Calculated properties

LiSr2US5 (Cmc21) / r2SCAN meta-GGA / sizes of spin moments (with spin-orbit coupling, U): 1.06 μB
RbInICl (R3m) / r2SCAN+rVV10 / nearest neighbours (Rb–Cl): 3.25 Å / nearest neighbours (In–Cl): 3.29 Å / nearest neighbours (In–I): 3.40 Å